{"formula": "KAlMo2O8", "sg": "P-3m1", "case": "holes", "xc": "HSE06 + SOC", "Seebeck coefficient at 600 K (doping 1e+18 per cm³) [μV/K]": 766, "Seebeck coefficient at 600 K (doping 1e+19 per cm³) [μV/K]": 567, "Seebeck coefficient at 600 K (doping 1e+20 per cm³) [μV/K]": 371, "Seebeck coefficient at 600 K (doping 1e+21 per cm³) [μV/K]": 188}
{"formula": "Na2CdCl4 (sodium cadmium chloride)", "sg": "Pbam", "case": "electron transport", "xc": "r²SCAN + SOC", "Seebeck coefficient at 600 K (doping 1e+18 per cm³) [μV/K]": -478, "Seebeck coefficient at 600 K (doping 1e+19 per cm³) [μV/K]": -283, "Seebeck coefficient at 600 K (doping 1e+20 per cm³) [μV/K]": -114}
{"formula": "Zn3InAlO6 (zinc indium aluminum oxide)", "sg": "R3m", "case": "electron transport", "xc": "HSE06 + SOC", "Seebeck coefficient at 600 K (doping 1e+18 per cm³) [μV/K]": -431, "Seebeck coefficient at 600 K (doping 1e+19 per cm³) [μV/K]": -239, "Seebeck coefficient at 600 K (doping 1e+20 per cm³) [μV/K]": -83}
{"formula": "NaOH·H2O", "sg": "Pbca", "case": "hole carriers", "xc": "HSE06 + SOC", "remark": "The holes are so heavy that they may hop rather than move in bands, which the calculation assumes", "Seebeck coefficient at 600 K (doping 1e+18 per cm³) [μV/K]": 902, "Seebeck coefficient at 600 K (doping 1e+19 per cm³) [μV/K]": 704, "Seebeck coefficient at 600 K (doping 1e+20 per cm³) [μV/K]": 506, "Seebeck coefficient at 600 K (doping 1e+21 per cm³) [μV/K]": 309}
{"formula": "intermetallic TmCuPb", "sg": "P63mc", "case": "electron transport", "xc": "r²SCAN + SOC", "remark": "The undoped crystal's own electrons and holes change the coefficient by 10 μV/K or more up to 10²¹ per cm³ at 300 K, up to 10²¹ at 600 K and up to 10²¹ at 900 K, and the second set's often at heavier doping and lower temperature too. Those values hang on the overlap, and on giving electrons and holes the same relaxation time. r2SCAN can close a real gap. In the DFT code and without spin-orbit coupling, HSE06 gives these bands no gap", "Seebeck coefficient at 600 K (doping 1e+18 per cm³) [μV/K]": -26, "Seebeck coefficient at 600 K (doping 1e+19 per cm³) [μV/K]": -26, "Seebeck coefficient at 600 K (doping 1e+20 per cm³) [μV/K]": -26, "Seebeck coefficient at 600 K (doping 1e+21 per cm³) [μV/K]": -26}
{"formula": "Bi2Ti2O7", "sg": "C2/m", "case": "electrons", "xc": "HSE06 + SOC", "Seebeck coefficient at 600 K (doping 1e+18 per cm³) [μV/K]": -582, "Seebeck coefficient at 600 K (doping 1e+19 per cm³) [μV/K]": -385, "Seebeck coefficient at 600 K (doping 1e+20 per cm³) [μV/K]": -203, "Seebeck coefficient at 600 K (doping 1e+21 per cm³) [μV/K]": -87}
{"formula": "AgRhGeS4", "sg": "Imma", "case": "holes", "xc": "r²SCAN + SOC", "remark": "The undoped crystal's own electrons and holes change the coefficient by 10 μV/K or more up to 10¹⁹ per cm³ at 900 K, and the second set's often at heavier doping and lower temperature too. Those values hang on the gap, and on giving electrons and holes the same relaxation time. r2SCAN usually makes a gap too narrow. HSE06 gives these bands a gap of 1.52 eV", "Seebeck coefficient at 600 K (doping 1e+18 per cm³) [μV/K]": 700, "Seebeck coefficient at 600 K (doping 1e+19 per cm³) [μV/K]": 503, "Seebeck coefficient at 600 K (doping 1e+20 per cm³) [μV/K]": 311, "Seebeck coefficient at 600 K (doping 1e+21 per cm³) [μV/K]": 154}
{"formula": "BiInTa2O8 (bismuth indium tantalum oxide)", "sg": "P-1", "case": "electron transport", "xc": "HSE06 + SOC", "Seebeck coefficient at 600 K (doping 1e+18 per cm³) [μV/K]": -744, "Seebeck coefficient at 600 K (doping 1e+19 per cm³) [μV/K]": -546, "Seebeck coefficient at 600 K (doping 1e+20 per cm³) [μV/K]": -348, "Seebeck coefficient at 600 K (doping 1e+21 per cm³) [μV/K]": -148}
{"formula": "La2ZnTiO6", "sg": "P21/c", "case": "holes", "xc": "r²SCAN + SOC", "Seebeck coefficient at 600 K (doping 1e+18 per cm³) [μV/K]": 757, "Seebeck coefficient at 600 K (doping 1e+19 per cm³) [μV/K]": 559, "Seebeck coefficient at 600 K (doping 1e+20 per cm³) [μV/K]": 365, "Seebeck coefficient at 600 K (doping 1e+21 per cm³) [μV/K]": 190}
{"formula": "Sr2LiNH2", "sg": "Pnma", "case": "electron transport", "xc": "r²SCAN + SOC", "Seebeck coefficient at 600 K (doping 1e+18 per cm³) [μV/K]": -732, "Seebeck coefficient at 600 K (doping 1e+19 per cm³) [μV/K]": -534, "Seebeck coefficient at 600 K (doping 1e+20 per cm³) [μV/K]": -338, "Seebeck coefficient at 600 K (doping 1e+21 per cm³) [μV/K]": -160}
{"formula": "trigonal Te", "case": "electron transport", "xc": "r²SCAN + SOC", "remark": "The undoped crystal's own electrons and holes change the coefficient by 10 μV/K or more up to 10¹⁹ per cm³ at 600 K and up to 10²⁰ at 900 K, and the second set's often at heavier doping and lower temperature too. Those values, of which some even have their sign reversed, hang on the gap, and on giving electrons and holes the same relaxation time. r2SCAN usually makes a gap too narrow. HSE06 gives these bands a gap of 0.37 eV", "Seebeck coefficient at 600 K (doping 1e+18 per cm³) [μV/K]": -74, "Seebeck coefficient at 600 K (doping 1e+19 per cm³) [μV/K]": -240, "Seebeck coefficient at 600 K (doping 1e+20 per cm³) [μV/K]": -201, "Seebeck coefficient at 600 K (doping 1e+21 per cm³) [μV/K]": -135}
{"formula": "ordered Cd0.25Zn0.75Se", "sg": "Amm2", "case": "electron transport", "xc": "r²SCAN + SOC", "Seebeck coefficient at 600 K (doping 1e+18 per cm³) [μV/K]": -317, "Seebeck coefficient at 600 K (doping 1e+19 per cm³) [μV/K]": -141, "Seebeck coefficient at 600 K (doping 1e+20 per cm³) [μV/K]": -44}
{"formula": "Ca3SiO5", "sg": "P63mc", "case": "holes", "xc": "HSE06 + SOC", "Seebeck coefficient at 600 K (doping 1e+18 per cm³) [μV/K]": 730, "Seebeck coefficient at 600 K (doping 1e+19 per cm³) [μV/K]": 532, "Seebeck coefficient at 600 K (doping 1e+20 per cm³) [μV/K]": 332, "Seebeck coefficient at 600 K (doping 1e+21 per cm³) [μV/K]": 121}
{"formula": "Mg2PdO4", "sg": "Imma", "case": "electrons", "xc": "HSE06 + SOC", "Seebeck coefficient at 600 K (doping 1e+18 per cm³) [μV/K]": -679, "Seebeck coefficient at 600 K (doping 1e+19 per cm³) [μV/K]": -481, "Seebeck coefficient at 600 K (doping 1e+20 per cm³) [μV/K]": -287, "Seebeck coefficient at 600 K (doping 1e+21 per cm³) [μV/K]": -122}
{"formula": "ZrSrSiO5", "sg": "C2/c", "case": "electron transport", "xc": "HSE06 + SOC", "Seebeck coefficient at 600 K (doping 1e+18 per cm³) [μV/K]": -637, "Seebeck coefficient at 600 K (doping 1e+19 per cm³) [μV/K]": -440, "Seebeck coefficient at 600 K (doping 1e+20 per cm³) [μV/K]": -250, "Seebeck coefficient at 600 K (doping 1e+21 per cm³) [μV/K]": -104}
{"formula": "ordered BeSn0.5Si0.5As2", "sg": "I-4", "case": "electron transport", "xc": "HSE06 + SOC", "Seebeck coefficient at 600 K (doping 1e+18 per cm³) [μV/K]": -467, "Seebeck coefficient at 600 K (doping 1e+19 per cm³) [μV/K]": -276, "Seebeck coefficient at 600 K (doping 1e+20 per cm³) [μV/K]": -136, "Seebeck coefficient at 600 K (doping 1e+21 per cm³) [μV/K]": -82}
{"formula": "Na5H7Se4O18", "sg": "P-1", "case": "hole carriers", "xc": "r²SCAN + SOC", "remark": "The holes are so heavy that they may hop rather than move in bands, which the calculation assumes", "Seebeck coefficient at 600 K (doping 1e+18 per cm³) [μV/K]": 800, "Seebeck coefficient at 600 K (doping 1e+19 per cm³) [μV/K]": 602, "Seebeck coefficient at 600 K (doping 1e+20 per cm³) [μV/K]": 403, "Seebeck coefficient at 600 K (doping 1e+21 per cm³) [μV/K]": 198}
{"formula": "CuInS2 (copper indium sulfide)", "sg": "R3m", "case": "hole carriers", "xc": "r²SCAN + SOC", "remark": "The undoped crystal's own electrons and holes change the coefficient by 10 μV/K or more up to 10²⁰ per cm³ at 300 K, up to 10²⁰ at 600 K and up to 10²¹ at 900 K, and the second set's often at heavier doping and lower temperature too. Those values, of which some even have their sign reversed, hang on the overlap, and on giving electrons and holes the same relaxation time. r2SCAN can close a real gap. HSE06 gives these bands a gap of 0.02 eV", "Seebeck coefficient at 600 K (doping 1e+18 per cm³) [μV/K]": -17, "Seebeck coefficient at 600 K (doping 1e+19 per cm³) [μV/K]": -14, "Seebeck coefficient at 600 K (doping 1e+20 per cm³) [μV/K]": 18, "Seebeck coefficient at 600 K (doping 1e+21 per cm³) [μV/K]": 90}
{"formula": "Ba4SbPO", "sg": "I4mm", "case": "hole carriers", "xc": "r²SCAN + SOC", "remark": "The undoped crystal's own electrons and holes change the coefficient by 10 μV/K or more up to 10¹⁸ per cm³ at 900 K, and the second set's often at heavier doping and lower temperature too. Those values hang on the gap, and on giving electrons and holes the same relaxation time. r2SCAN usually makes a gap too narrow. HSE06 gives these bands a gap of 1.07 eV", "Seebeck coefficient at 600 K (doping 1e+18 per cm³) [μV/K]": 498, "Seebeck coefficient at 600 K (doping 1e+19 per cm³) [μV/K]": 304, "Seebeck coefficient at 600 K (doping 1e+20 per cm³) [μV/K]": 144, "Seebeck coefficient at 600 K (doping 1e+21 per cm³) [μV/K]": 76}
{"formula": "BaAg2MgV2O8", "sg": "P-3", "case": "holes", "xc": "r²SCAN + SOC", "Seebeck coefficient at 600 K (doping 1e+18 per cm³) [μV/K]": 847, "Seebeck coefficient at 600 K (doping 1e+19 per cm³) [μV/K]": 648, "Seebeck coefficient at 600 K (doping 1e+20 per cm³) [μV/K]": 450, "Seebeck coefficient at 600 K (doping 1e+21 per cm³) [μV/K]": 250}
{"formula": "ZnMo2O7 (zinc molybdenum oxide)", "sg": "P21", "case": "hole carriers", "xc": "r²SCAN + SOC", "Seebeck coefficient at 600 K (doping 1e+18 per cm³) [μV/K]": 801, "Seebeck coefficient at 600 K (doping 1e+19 per cm³) [μV/K]": 603, "Seebeck coefficient at 600 K (doping 1e+20 per cm³) [μV/K]": 405, "Seebeck coefficient at 600 K (doping 1e+21 per cm³) [μV/K]": 211}
{"formula": "La3SbO3", "sg": "C2/m", "case": "holes", "xc": "HSE06 + SOC", "Seebeck coefficient at 600 K (doping 1e+18 per cm³) [μV/K]": 632, "Seebeck coefficient at 600 K (doping 1e+19 per cm³) [μV/K]": 434, "Seebeck coefficient at 600 K (doping 1e+20 per cm³) [μV/K]": 242, "Seebeck coefficient at 600 K (doping 1e+21 per cm³) [μV/K]": 63}
{"formula": "double perovskite NbScCa2O6", "case": "electron transport", "xc": "r²SCAN + SOC", "Seebeck coefficient at 600 K (doping 1e+18 per cm³) [μV/K]": -716, "Seebeck coefficient at 600 K (doping 1e+19 per cm³) [μV/K]": -519, "Seebeck coefficient at 600 K (doping 1e+20 per cm³) [μV/K]": -330, "Seebeck coefficient at 600 K (doping 1e+21 per cm³) [μV/K]": -163}
{"formula": "Ba3In2P4O16", "sg": "P21/c", "case": "electron transport", "xc": "r²SCAN + SOC", "Seebeck coefficient at 600 K (doping 1e+18 per cm³) [μV/K]": -499, "Seebeck coefficient at 600 K (doping 1e+19 per cm³) [μV/K]": -303, "Seebeck coefficient at 600 K (doping 1e+20 per cm³) [μV/K]": -129}
{"formula": "C16H6O8Pb2", "sg": "C2/m", "case": "hole carriers", "xc": "HSE06 + SOC", "Seebeck coefficient at 600 K (doping 1e+18 per cm³) [μV/K]": 654, "Seebeck coefficient at 600 K (doping 1e+19 per cm³) [μV/K]": 456, "Seebeck coefficient at 600 K (doping 1e+20 per cm³) [μV/K]": 257, "Seebeck coefficient at 600 K (doping 1e+21 per cm³) [μV/K]": 63}
{"formula": "SrSnO3 (strontium tin oxide)", "sg": "R-3c", "case": "hole carriers", "xc": "r²SCAN + SOC", "Seebeck coefficient at 600 K (doping 1e+18 per cm³) [μV/K]": 778, "Seebeck coefficient at 600 K (doping 1e+19 per cm³) [μV/K]": 580, "Seebeck coefficient at 600 K (doping 1e+20 per cm³) [μV/K]": 383, "Seebeck coefficient at 600 K (doping 1e+21 per cm³) [μV/K]": 194}
{"formula": "CaTi5O11 (calcium titanium oxide)", "sg": "Pnma", "case": "electron transport", "xc": "HSE06", "Seebeck coefficient at 600 K (doping 1e+18 per cm³) [μV/K]": -747, "Seebeck coefficient at 600 K (doping 1e+19 per cm³) [μV/K]": -549, "Seebeck coefficient at 600 K (doping 1e+20 per cm³) [μV/K]": -351, "Seebeck coefficient at 600 K (doping 1e+21 per cm³) [μV/K]": -160}
{"formula": "rhombohedral Sb2Se3", "case": "electron transport", "xc": "HSE06 + SOC", "Seebeck coefficient at 600 K (doping 1e+18 per cm³) [μV/K]": -173, "Seebeck coefficient at 600 K (doping 1e+19 per cm³) [μV/K]": -176, "Seebeck coefficient at 600 K (doping 1e+20 per cm³) [μV/K]": -88}
{"formula": "TiSmO3Cl", "sg": "C2/m", "case": "electron transport", "xc": "r²SCAN + SOC", "remark": "The electrons are so heavy that they may hop rather than move in bands, which the calculation assumes", "Seebeck coefficient at 600 K (doping 1e+18 per cm³) [μV/K]": -781, "Seebeck coefficient at 600 K (doping 1e+19 per cm³) [μV/K]": -583, "Seebeck coefficient at 600 K (doping 1e+20 per cm³) [μV/K]": -384, "Seebeck coefficient at 600 K (doping 1e+21 per cm³) [μV/K]": -182}
{"formula": "Zr2Ru3Sb2 (zirconium ruthenium antimonide)", "sg": "R3m", "case": "electron transport", "xc": "r²SCAN + SOC", "remark": "The undoped crystal's own electrons and holes change the coefficient by 10 μV/K or more up to 10¹⁹ per cm³ at 600 K and up to 10²⁰ at 900 K, and the second set's often at heavier doping and lower temperature too. Those values, of which some even have their sign reversed, hang on the gap, and on giving electrons and holes the same relaxation time. HSE06 gives these bands a gap of 1.15 eV", "Seebeck coefficient at 600 K (doping 1e+18 per cm³) [μV/K]": -199, "Seebeck coefficient at 600 K (doping 1e+19 per cm³) [μV/K]": -652, "Seebeck coefficient at 600 K (doping 1e+20 per cm³) [μV/K]": -467, "Seebeck coefficient at 600 K (doping 1e+21 per cm³) [μV/K]": -270}
{"formula": "SnWO4 (tin tungsten oxide)", "sg": "P21/c", "case": "electron transport", "xc": "HSE06 + SOC", "Seebeck coefficient at 600 K (doping 1e+18 per cm³) [μV/K]": -737, "Seebeck coefficient at 600 K (doping 1e+19 per cm³) [μV/K]": -538, "Seebeck coefficient at 600 K (doping 1e+20 per cm³) [μV/K]": -340, "Seebeck coefficient at 600 K (doping 1e+21 per cm³) [μV/K]": -149}
{"formula": "MgCaSrBaSi2O8", "sg": "P3m1", "case": "electron transport", "xc": "HSE06 + SOC", "Seebeck coefficient at 600 K (doping 1e+18 per cm³) [μV/K]": -475, "Seebeck coefficient at 600 K (doping 1e+19 per cm³) [μV/K]": -281, "Seebeck coefficient at 600 K (doping 1e+20 per cm³) [μV/K]": -119}